| Compound | Symmetry | System | Functional | Remark | Result |
|---|---|---|---|---|---|
| Ca0.625Cr0.375O | Fm-3m, No. 225 | disordered solid solution | r2SCAN meta-GGA | The cell didn't keep the structure that is given, since it was strained by 5%, so its values are those of a distorted form | mean sizes of spin moments in atomic spheres (Cr) 2.98 μB |
| CaLaPS | R3m | (11-20) surface, ending in CaLaPS over CaLaPS, from the bulk band edges | r2SCAN+rVV10 | - | ionization potential 4.28 eV |
| BiInTe2 | R3m | In vacancy | HSE06 hybrid DFT | The perfect crystal gains by a distortion that a defect or a carrier set off in another calculation, so it is probably unstable at 0 K, and these numbers are for the undistorted form | transition level above valence band (0/-1) 0.00 eV; transition level below conduction band (0/-1) 0.15 eV |
| (11-20) Er1 Mg1 Pd1 surface | P-62m, No. 189 | terminated by a half-occupied layer of Mg, with 2 Mg beneath | r2SCAN meta-GGA | - | work function 3.28 eV |
| (100) O1 S2 Y2 surface | P2_1/c, No. 14 | S-terminated, with Y beneath | r2SCAN meta-GGA | - | filled surface states above valence top 0.52 eV; tensile surface stress averaged over directions 0.5 N/m |
| double perovskite lanthanum zinc titanate | - | fluorine dopant on an oxygen site (F_O), lattice site 4e (0.34, 0.22, 0.04), growth environment where the defect forms most readily | r2SCAN with HSE06 band edges | further charges may be stable | formation energy with Fermi level at valence band top (charge +1) -2.27 eV; formation energy with Fermi level at valence band top (charge 0) 1.62 eV |
| Sr3ZnCoO6 | C2/c | (110) surface, ending in Sr over O, from the bulk band edges | HSE06 hybrid DFT | - | electron affinity 2.14 eV |
| cotunnite (plumbous chloride) | Pnma, No. 62 | (101) slab, Cl-terminated, with Pb beneath, from the bulk band edges | HSE06 hybrid DFT | - | electron affinity 2.87 eV |
| (10-1) Mg4 N4 Ti1 surface | P-1, No. 2 | Mg-terminated, with N, Mg, N, Mg and MgN beneath | r2SCAN meta-GGA | - | filled surface states above valence top 0.12 eV; empty surface states below conduction bottom 0.22 eV; tensile surface stress averaged over directions 0.3 N/m |
| silicon(IV) oxide | Cc, No. 9 | nitrogen dopant on an oxygen site (N_O), 4a site, fractional coordinates 0.44, 0.44, 0.02, growth limit where the defect forms most readily | r2SCAN with HSE06 band edges | - | formation energy with Fermi level in mid gap 2.57 eV |
| As2 S1 Te2 | R-3m, No. 166 | neutral sulfur-site vacancy (V_S), S-rich conditions | r2SCAN+rVV10 | - | defect formation energy 1.85 eV |
| SrB4O7 | Pmn21 | (010) surface, ending in 2 O over 2 B and SrO | r2SCAN meta-GGA | - | filled surface states above valence top 0.70 eV; empty surface states below conduction bottom 2.41 eV; tensile surface stress averaged over directions -0.3 N/m |
| B1 cadmium monoxide | - | cadmium-site vacancy (V_Cd), growth conditions most conducive to defect formation | r2SCAN with HSE06 band edges | - | formation energy with Fermi level at valence band top (charge +2) 3.20 eV; formation energy with Fermi level at valence band top (charge +1) 3.68 eV; formation energy with Fermi level at valence band top (charge -2) 4.88 eV |
| Ga0.733Mn0.267Sb | F-43m, No. 216 | disordered solid solution | r2SCAN+rVV10 | - | mixing energy 14.6 meV/atom; interaction parameter 0.150 eV per shared site; net spin moment 0.53 μB/atom; density 5.43 g/cm³; volume above Vegard's law 0.0 % |
| SrZn2(AsO4)2 | P21/c | As vacancy, site 4e at 0.45 0.7 0.06, in the growth that favours it most | r2SCAN with HSE06 band edges | - | formation energy with Fermi level at valence band top (charge +3) 2.30 eV; formation energy with Fermi level at valence band top (charge +2) 2.36 eV; formation energy with Fermi level at valence band top (charge +1) 3.97 eV; formation energy with Fermi level at valence band top (charge 0) 6.25 eV; formation energy with Fermi level at valence band top (charge -1) 9.08 eV; formation energy with Fermi level at valence band top (charge -2) 12.53 eV |
| rhombohedral C3S | R3m, No. 160 | oxygen interstitial (O_i) | HSE06 hybrid DFT | further charges may be stable; The perfect crystal gains by a distortion that a defect or a carrier set off in another calculation, so it is probably unstable at 0 K, and these numbers are for the undistorted form | transition level above valence band (0/-2) 2.20 eV; transition level below conduction band (0/-2) 2.62 eV |